Relaxed structures from a DFT study of Al on Hf's site near the interface of amorphous HfO2 on amorphous InGaZn4O7

They can include metastable forms and reference structures, such as a clean host or a free molecule. Learned potentials proposed many of the starting structures, and made any amorphous part.

A periodic cell (AlGa22Hf79In22O314Zn88, charge +1), relaxed in HSE06:
526
Lattice="11 11 0 -11 11 0 0 0 26.5684" pbc="T T T"
O -6.593 8.605 0.063
O 4.394 8.598 0.081
O -0.045 7.111 0.53
O -0.053 18.124 0.55
O 2.951 6.462 0.601
O 2.955 17.471 0.611
In 1.511 2.505 0.833
In 1.512 13.524 0.84
O -4.216 8.977 0.888
O 6.761 8.962 0.907
O -1.27 9.499 0.878
O -1.289 20.505 0.874
Zn 0.174 10.797 1.041
Zn 0.163 21.794 1.034
Zn -3.657 7.107 1.096
Zn -3.658 18.099 1.108
O -4.832 5.55 1.312
Zn -8.137 8.39 1.342
O -4.837 16.545 1.315
O 1.29 4.468 1.427
Zn 2.87 8.368 1.397
Zn -5.097 12.787 1.42
Zn 5.883 12.794 1.436
O -9.143 9.969 1.497
O 1.876 9.967 1.464
O -5.846 10.974 1.499
O 5.168 10.972 1.506
O 1.318 15.486 1.458
In -3.001 10.512 1.553
In 7.97 10.51 1.553
Zn 4.405 17.014 1.936
O -0.119 1.59 2.001
Zn 4.408 6.029 1.95
O -0.109 12.597 2.001
Zn -0.827 7.909 2.175
Zn -7.68 11.058 2.18
Zn 3.326 11.063 2.164
Zn -0.823 18.928 2.195
O -3.163 12.43 2.268
O 7.82 12.436 2.255
Zn 5.533 9.146 2.503
Zn -5.441 9.181 2.469
O -8.37 12.867 2.472
O 2.641 12.875 2.471
O -5.587 14.204 2.613
O 5.386 14.245 2.592
Ga -1.692 2.354 2.746
O -2.111 4.114 2.689
Zn -4.087 4.371 2.706
Ga -1.682 13.362 2.745
O -2.105 15.12 2.678
Zn -4.087 15.362 2.702
O -2.571 7.234 2.775
O -6.753 7.841 2.79
O 4.215 7.809 2.849
O -2.564 18.235 2.781
Zn 1.46 5.154 3.188
Zn 1.481 16.18 3.219
O 3.445 5.415 3.585
O 7.054 9.95 3.567
O -3.951 9.961 3.569
O 3.46 16.469 3.624
Zn 0.982 1.839 3.723
O 0.11 6.496 3.652
Zn 0.995 12.85 3.719
In -7.263 14.213 3.74
O 0.117 17.497 3.678
In 3.74 14.22 3.755
O -0.742 9.157 3.925
O -0.722 20.154 3.931
O -7.027 10.565 4.027
O 3.98 10.574 4.016
In -1.959 5.694 4.124
In -1.961 16.689 4.125
O 1.718 3.526 4.427
Zn -2.792 8.654 4.406
Zn 8.211 8.65 4.413
Zn -5.231 11.213 4.418
Zn 5.778 11.192 4.423
O 1.738 14.54 4.435
O -1.042 1.865 4.486
O -1.031 12.873 4.483
Ga 3.705 18.149 4.485
O -3.915 4.871 4.63
Ga 3.61 7.038 4.586
O 2.184 8.345 4.591
O -3.915 15.864 4.624
O 2.209 19.335 4.633
Zn -0.865 10.936 4.712
Zn 10.135 10.927 4.728
Ga 0.4 7.934 4.778
Ga 0.415 18.931 4.802
O -9.734 11.304 5.137
O 1.276 11.299 5.097
O -6.008 13.07 5.061
O 5.017 13.071 5.052
Ga -8.269 10.036 5.209
Ga 2.735 10.022 5.179
Zn -4.644 14.354 5.501
Zn 6.362 14.362 5.509
O -2.72 7.182 5.668
O -5.937 7.414 5.675
O 5.04 7.381 5.685
O -2.734 18.18 5.669
Zn 1.039 4.662 5.921
O -0.962 4.942 5.855
Zn 1.01 15.645 5.942
O -0.986 15.931 5.862
Zn -1.443 3.043 6.092
Zn -4.482 6.142 6.084
O -2.103 10.435 6.112
O 8.909 10.427 6.131
Zn -1.446 14.033 6.097
Zn -4.49 17.137 6.073
O 2.369 6.067 6.242
O 6.001 10.823 6.402
O -4.996 10.86 6.403
O 2.253 17.02 6.452
O 0.081 7.92 6.583
O 0.04 18.934 6.594
Ga 1.165 1.333 6.701
Ga 1.189 12.314 6.669
O -3.241 13.415 6.75
Zn 5.312 8.936 6.832
Zn -5.659 8.992 6.781
Zn -6.351 12.312 6.799
Zn 4.68 12.293 6.786
O 7.762 13.405 6.752
O 3.285 9.49 6.895
O -7.672 9.557 6.911
O 0.446 13.95 6.938
O -5.642 15.5 6.903
O 5.357 15.519 6.915
O 0.438 2.979 6.96
Ga -3.321 11.51 6.956
Ga 7.67 11.487 6.962
In -1.533 6.544 7.319
Zn -0.838 9.555 7.338
In -1.553 17.546 7.318
O 2.861 12.107 7.411
Zn -0.835 20.567 7.395
Zn 3.703 5.303 7.471
Zn 2.015 7.655 7.55
O -8.168 12.146 7.457
Zn 3.682 16.264 7.502
O 0.134 11.249 7.736
Zn 1.872 18.54 7.683
O 0.106 0.291 7.795
O -3.358 5.505 7.991
O -3.37 16.524 7.999
O -4.666 8.332 8.38
O 6.272 8.317 8.428
In 6.589 14.638 8.433
In -4.425 14.667 8.442
Ga -8.344 10.439 8.498
Ga 2.69 10.445 8.501
O -5.772 13.03 8.54
O 5.251 13.004 8.526
O -0.322 5.556 8.739
O -1.63 8.391 8.735
Zn 0.655 14.88 8.73
O -0.294 16.586 8.719
Zn 0.621 3.86 8.773
O 3.507 6.865 8.78
O -3.308 11.247 8.765
O 7.692 11.227 8.768
O -1.619 19.409 8.792
O 2.588 4.142 8.936
O 1.503 9.066 8.882
O 2.623 15.118 8.943
O 3.506 17.876 8.922
O 1.449 20.065 8.882
Zn 3.341 13.334 9.23
Zn -7.694 13.354 9.246
Ga 0.263 0.935 9.524
Zn -6.362 8.343 9.498
Ga 0.262 11.908 9.46
In -4.244 6.452 9.6
O -6.797 10.24 9.613
O 4.216 10.248 9.646
Zn -5.238 11.515 9.593
Zn 5.788 11.518 9.644
In -4.273 17.491 9.603
Zn 4.56 8.305 9.679
In -3.307 9.334 9.829
O 2.066 11.781 9.837
O -0.305 13.577 9.814
In 7.697 9.336 9.851
O -8.945 11.741 9.877
O -0.294 2.59 9.958
O -5.638 15.925 10.074
O 5.408 15.867 10.07
In -0.103 8.933 10.23
In -0.098 19.975 10.339
In 3.31 5.539 10.432
O -0.877 10.865 10.401
O -3.656 14.105 10.415
O 7.413 14.059 10.393
Ga -0.719 16.935 10.447
Ga -0.684 5.926 10.475
O 10.098 10.955 10.509
Zn -2.755 12.337 10.464
Zn 8.359 12.325 10.463
In 3.355 16.47 10.476
O -2.536 6.135 10.853
O -4.917 7.952 10.883
O 6.239 8.053 10.937
O -2.565 17.119 10.851
O 0.517 7.166 11.057
O -4.108 10.969 11.107
O 6.987 11.028 11.147
O -6.991 13.118 11.101
O 4.085 13.108 11.081
O 0.515 18.14 11.072
Zn -5.465 14.344 11.372
Zn 5.612 14.323 11.404
Zn -2.527 4.262 11.511
O -2.069 8.855 11.505
In -7.614 10.982 11.543
O -2.004 19.885 11.531
O 3.753 7.33 11.585
In 3.351 11.029 11.558
Zn -2.581 15.27 11.602
O -0.514 4.565 11.724
O -0.584 15.555 11.683
Zn -0.259 13.625 11.77
Zn -0.257 2.618 11.971
O -9.36 9.807 11.954
O 1.608 9.911 11.982
O 2.425 4.688 12.145
Zn 2.033 8.045 12.097
O 2.286 15.626 12.079
O 3.745 17.881 12.123
Zn 2.08 18.937 12.107
Zn -1.541 10.593 12.268
O -1.922 12.566 12.311
Zn 9.35 10.619 12.364
Zn 2.724 13.704 12.411
Zn -8.312 13.647 12.489
Zn -2.73 18.383 12.5
Zn -2.655 7.339 12.55
Ga -5.808 7.95 12.589
Ga 5.179 8.042 12.584
O -6.255 9.725 12.581
O 4.784 9.857 12.634
O 9.083 12.601 12.596
Zn -4.607 10.768 12.98
Zn 6.453 10.853 13.007
O 1.002 12.86 12.98
Zn 0.546 16.457 13.04
Zn 0.676 5.412 13.08
O 1.001 1.851 13.212
O -5.865 14.962 13.211
O 5.116 15.034 13.2
O -2.867 4.242 13.39
O 6.518 7.01 13.402
O -4.434 7.064 13.494
O -7.261 11.892 13.485
O 3.66 12.008 13.507
O -2.831 15.071 13.525
Zn -9.929 10.888 13.622
Zn 3.452 16.163 13.629
O 1.482 7.143 13.711
Zn 1.052 10.871 13.71
O 1.421 18.152 13.748
Zn 3.47 4.918 13.807
O -4.468 12.594 13.821
O 6.498 12.695 13.808
O -1.454 17.635 13.826
O -1.394 6.601 13.884
O -0.782 9.931 13.915
Ga -2.742 13.243 13.875
Zn -4.518 16.073 13.934
O -0.729 20.935 13.947
Zn -4.529 5.129 13.961
Ga 8.159 13.465 13.976
Zn -0.213 8.074 14.321
O -3.804 9.594 14.347
O 7.272 9.563 14.257
Zn -0.254 19.057 14.331
O 2.905 14.276 14.42
O 2.885 3.109 14.463
O 0.093 4.184 14.602
O 4.53 8.185 14.623
Zn 4.058 10.305 14.579
O -0.077 15.26 14.596
O -6.514 8.274 14.749
Zn -6.94 10.277 14.664
Hf -6.218 13.223 14.704
Hf 4.752 13.317 14.688
O 2.194 9.732 14.913
Al 1.189 2.827 15.02
O -8.92 9.929 15.027
Hf 1.097 13.674 14.97
Hf -1.647 5.103 15.227
O -1.682 12.508 15.193
Hf -1.752 16.218 15.273
Hf 2.606 7.714 15.381
Hf -2.208 10.283 15.433
Hf 2.574 18.743 15.385
O 3.111 5.763 15.486
Hf 6.553 7.832 15.477
Hf 8.854 10.175 15.451
O 3.082 16.812 15.478
O -1.036 1.186 15.589
Hf -4.428 7.837 15.566
O 0.962 11.844 15.622
O -3.751 16.867 15.57
O -2.525 3.236 15.672
O -3.698 5.721 15.67
O 0.39 1.264 15.824
O 4.778 11.732 16.008
O 0.672 7.84 16.127
O -2.518 8.289 16.14
O -6.218 11.702 16.055
O -5.934 14.776 16.06
O 5.029 14.802 16.11
O -2.486 19.262 16.122
O -2.84 14.722 16.187
O 0.654 18.868 16.151
O 7.628 11.545 16.32
O -3.424 11.433 16.592
O 1.781 3.327 16.715
O -0.707 9.896 16.689
O 1.781 14.303 16.805
O -0.71 20.872 16.808
O 5.934 9.172 16.922
Hf 1.336 10.243 16.879
O -1.27 5.895 17.021
O -5.598 6.649 16.999
O 5.442 6.646 16.98
O -5.11 9.123 17.027
Hf -9.69 10.189 16.987
O -1.235 16.936 17.049
Hf 3.342 4.608 17.143
O 2.965 8.774 17.14
Hf 3.303 15.643 17.136
O -8.091 8.778 17.165
Hf -2.261 13.073 17.226
Hf 8.805 12.983 17.332
Hf -4.396 15.727 17.348
Hf -4.501 4.855 17.451
Hf -0.823 7.895 17.489
Hf 5.912 11.121 17.546
Hf -0.801 18.867 17.559
Hf -5.138 11.087 17.677
O -8.971 11.715 17.943
O -0.788 3.454 18.04
Hf 4.532 7.978 18.133
O 1.959 11.672 18.091
O -0.776 14.458 18.063
Hf -6.524 7.986 18.186
O 7.365 14.134 18.187
O 2.989 6.253 18.329
O -0.836 11.98 18.286
O -3.727 13.9 18.34
O 2.943 17.261 18.336
O -0.733 0.951 18.368
Hf 0.936 2.309 18.368
Hf 0.899 13.269 18.494
O -6.095 15.326 18.485
O 4.841 15.397 18.53
O 0.529 9.193 18.635
O -3.311 16.851 18.73
O 0.582 20.163 18.716
O -3.323 5.948 18.765
O 7.639 11.557 18.787
O -2.164 8.656 18.929
O 4.814 9.968 18.889
O -2.196 19.674 18.922
O -6.289 9.922 18.981
O -3.521 11.309 19.047
O 2.336 3.816 19.105
Hf -1.451 5.092 19.14
O 0.145 6.598 19.099
O 0.132 17.585 19.137
O -5.881 12.526 19.213
O 5.192 12.583 19.174
O 2.305 14.821 19.169
Hf -1.448 16.067 19.167
Hf -1.684 10.613 19.585
Hf 9.35 10.612 19.607
O -5.393 7.445 19.827
O 5.622 7.465 19.811
Hf 1.808 5.681 20.017
Hf -6.783 14.285 20.064
Hf 4.178 14.286 20.086
Hf 1.793 16.678 20.054
Hf -3.327 7.663 20.247
Hf -3.78 13.028 20.342
Hf 7.205 13.08 20.321
Hf -3.332 18.665 20.258
O 0.666 2.053 20.443
O -2.362 3.65 20.39
O -2.355 14.643 20.423
Hf 1.162 8.915 20.454
Hf 4.422 11.037 20.498
O 0.644 13.02 20.502
O 2.458 10.407 20.598
O -8.564 10.475 20.614
Hf -6.587 11.046 20.581
Hf 1.199 19.937 20.561
O -0.071 4.658 20.713
O 2.697 7.555 20.653
O 2.716 18.565 20.659
O 8.958 12.16 20.837
O -0.075 15.651 20.761
O -2.022 6.39 20.927
O -2.01 12.151 20.854
O -2.034 17.393 20.935
O -0.124 10.4 21.025
O -0.152 21.408 21.043
O -5.096 14.464 21.102
O 5.892 14.495 21.083
O 3.495 4.949 21.178
O 3.387 12.718 21.151
O -7.599 12.76 21.191
O 3.49 15.948 21.206
O -2.642 9.535 21.285
O 8.324 9.542 21.252
O 6.225 11.529 21.353
Hf -0.942 2.759 21.516
O -4.809 11.552 21.46
Hf -0.966 13.753 21.574
Hf -6.298 7.414 21.682
Hf 4.693 7.406 21.659
O 4.75 9.481 21.816
Hf -9.379 11.908 21.849
O -6.253 9.469 21.874
Hf 1.62 11.817 21.864
O -0.03 7.975 22.012
O -0.047 18.97 22.046
O -4.267 7.977 22.128
O 6.72 7.983 22.133
O 1.373 5.897 22.304
O 1.368 16.907 22.322
Hf -0.801 5.893 22.45
Hf -0.815 16.887 22.465
O -5.278 5.911 22.631
O 5.719 5.902 22.608
Hf -4.346 10.018 22.681
Hf 6.621 10.033 22.668
O -3.194 13.544 22.682
O 7.752 13.533 22.651
Hf -1.073 9.884 22.844
O -0.158 1.173 22.936
O 1.662 3.127 22.875
O -9.419 9.676 22.942
O 1.666 14.138 22.896
Hf -1.09 20.875 22.86
O 1.565 9.717 22.961
O -0.15 12.144 22.963
Hf -4.489 15.09 22.984
Hf 6.501 15.095 22.986
Hf 2.863 4.59 23.101
Hf 2.858 15.599 23.127
O -0.736 3.937 23.172
O -0.729 14.944 23.222
O 3.573 7.351 23.341
O -2.745 5.492 23.436
Hf 1.535 7.68 23.428
O -2.753 16.495 23.439
O 3.56 18.33 23.357
O 8.293 10.898 23.527
Hf 1.518 18.663 23.476
O -2.694 10.895 23.554
O -6.421 14.492 23.621
O 4.576 14.49 23.615
O -2.145 8.281 23.766
O -8.549 11.941 23.751
O 2.449 11.943 23.76
O -2.16 19.29 23.776
Hf -3.877 7.099 24.089
Hf -3.892 18.1 24.087
O 5.717 11.62 24.201
O -5.28 11.632 24.255
Hf 0.459 2.474 24.512
O -0.047 6.733 24.453
O -4.902 8.922 24.465
O 6.074 8.92 24.459
Hf 0.478 13.467 24.524
O -0.07 17.723 24.485
Hf -3.264 12.509 24.633
Hf 7.719 12.506 24.617
O -0.22 9.697 24.75
O -0.217 20.689 24.738
O 2.435 5.684 24.784
O 2.415 16.694 24.809
Zn -1.904 4.163 24.878
Hf -6.93 12.879 24.859
Hf 4.072 12.873 24.852
Zn -1.897 15.153 24.909
Hf -9.151 10.429 24.955
Hf 1.846 10.424 24.975
O -3.844 14.578 24.976
O 7.155 14.577 24.962
O -1.496 2.107 25.105
O -1.483 13.106 25.129
O -5.391 6.12 25.234
O 5.603 6.123 25.224
O 2.136 8.411 25.246
O 2.135 19.418 25.273
Hf -7.091 7.142 25.431
Hf 3.9 7.147 25.428
O 2.348 2.93 25.528
O 2.371 13.93 25.538
Hf -1.14 8.11 25.633
O -0.059 4.139 25.699
O -0.041 15.121 25.746
Hf -1.158 19.115 25.651
O -7.348 11.027 25.769
O 3.667 11.026 25.767
O -2.804 7.018 25.897
O -2.816 18.022 25.901
O 0.823 0.883 26.014
Hf -5.438 10.192 26.043
O 0.836 11.891 26.027
Hf 5.555 10.174 26.05
O -3.722 11.394 26.305
O 7.278 11.366 26.275
Zn -5.107 15.41 26.268
Zn 5.904 15.404 26.27
Hf 1.086 5.642 26.367
O -5.939 13.629 26.4
O 5.091 13.611 26.384
Hf 1.078 16.649 26.396
